Simulation summary

pristine Cu(111) after an uptake of 6.1 O atoms nm⁻², recoil ejection of CuO from the surface, CuO incl. shared ligands, outward surface-normal recoil of 7.654 eV (one trajectory), 9 Cu-Cu and 2 O-Cu surface bonds, Cu 1.13 Å below the top atom, 0.66 nm² cell, 0 K by r2SCAN molecular dynamics -> vertical displacement of CuO at 13.5 fs 0.560 angstrom, vertical displacement of CuO at 26.33 fs 1.04 angstrom, vertical displacement of CuO at 42.09 fs 1.54 angstrom, vertical displacement of CuO at 61.57 fs 2.04 angstrom, vertical displacement of CuO at 80.65 fs 2.57 angstrom, vertical displacement of CuO at 98.5 fs 3.03 angstrom
interstitial hydrogen in amorphous indium silicon oxide (In:Si = 14:1), 152-atom supercell, sample 4 by r²SCAN (remark: a learned potential made the glass; not checked against measurements; the RPA puts such levels lower in energy; the trap may ionise in a larger cell) -> (+1/-1) charge transition level below the conduction band minimum, between the most stable site of each charge state -1.02 eV
amorphous phase of In-Ga-Zn-O with 2:1:3 cation stoichiometry, In atom (bonded to 5 O and 1 H; to 6 O without the defect; 2.04 Å from the defect) at an O vacancy holding one H (charge +1; as H on metal; the missing O was bonded to 4 In; nearest metals In at 2.1 Å, In at 2.2 Å, In at 2.4 Å, In at 2.7 Å and Zn at 3.0 Å) by r²SCAN (remark: such values missed their lab check, which had only other elements; a learned potential made the glass) -> indium-115 quadrupolar coupling C_Q -232 MHz, electric-field-gradient (EFG) asymmetry η 0.74
AlN (P63mc) with Sn on 6.25% of the Al sites (3.0×10²¹ cm⁻³), periodic array of neutral dopants, at the undoped r2SCAN lattice, no spin-orbit coupling by HSE06 on r2SCAN geometries (remark: not checked against measurements) -> dopant-induced VB edge shift (host-core reference) -0.035 eV, unfolded weight at the valence band edge Ev 88 %, Sn character of the VBM 2.0 %, Ev(minority spin) − Ev(majority spin) 0.113 eV